{"formula": "hydroxylated α-cristobalite SiO2(101) with 4.9 single silanols per nm²", "case": "reaction O-Cu(dmap)* + H2 → O-CuH* + Hdmap (co-reactant's ligand exchange; following O-H* + Cu(dmap)2 → O-Cu(dmap)* + Hdmap; the grafted Cu is bonded to one O and one OH of the surface; dmap = 1-dimethylamino-2-propoxo), surface cell area 1.63 nm²", "xc": "RPBE//r2SCAN+rVV10", "remark": "r2SCAN+rVV10 missed its lab check on barriers; the reference surface relaxed to a lower form", "E_a from the adsorbed state [eV]": 1.10, "ΔE‡ measured from the infinitely separated reactants [eV]": 1.14, "activation energy of the reverse reaction starting from the adsorbed products [eV]": 0.61, "ΔE‡_overall, largest rise from any state to a subsequent one, desorption step included [eV]": 1.14}
{"formula": "germanium (100)-(2×1) surface, dimer dangling bonds each saturated by one H", "case": "reaction Ge-H* + AlMe2(OiPr) → Ge-Me* + AlHMe(OiPr) (ligand's swap with surface hydrogen), surface cell area 1.28 nm²", "xc": "RPBE//r2SCAN+rVV10", "remark": "not checked against measurements", "E_a from the adsorbed state [eV]": 1.28, "ΔE‡ measured from the infinitely separated reactants [eV]": 1.66, "activation energy of the reverse reaction starting from the adsorbed products [eV]": 0.86, "ΔE‡_overall, largest rise from any state to a subsequent one, desorption step included [eV]": 1.66}
{"formula": "hydroxylated monoclinic HfO2(-111), with 2.3 terminal OH and 2.3 bridging OH per nm²", "case": "reaction OH* + NH3 → NH2* + H2O (surface group's replacement), 1.31 nm² cell", "xc": "r2SCAN+rVV10", "remark": "not checked against measurements; no saddle was found; the barrier may be largely the molecule's release from another site", "activation energy E_a measured from the adsorbed state [eV]": 2.25}
{"formula": "β-phase Si3N4(0001) at coverages of 6.0 NH2 nm⁻² and 6.0 NH nm⁻²", "case": "reaction N-H* + W(NtBu)2(NMe2)2 → N-W(NtBu)(NHtBu)(NMe2)2* (addition across a double bond), 1.50 nm² surface cell", "xc": "RPBE//r2SCAN+rVV10", "remark": "not checked against measurements", "activation energy E_a measured from the adsorbed state [eV]": 3.18, "energy of the activated complex with the isolated reactants taken as zero [eV]": 3.74, "reverse barrier height [eV]": 0.90, "overall activation energy (maximum energy increase from any state to any later state) [eV]": 3.74}